DFT (r2SCAN) run on willemite-II silicon nitride (I-43d, no. 220) (remark: doubtful: it includes the strain energy of another functional's geometry) finished: total-energy difference E − E_P63/m = 97.61 meV atom⁻¹
r²SCAN+D3(BJ) run on cubic spinel germanium nitride (remark: doubtful: it includes the strain energy of another functional's geometry) finished: total-energy difference E − E_P63/m = 81.20 meV atom⁻¹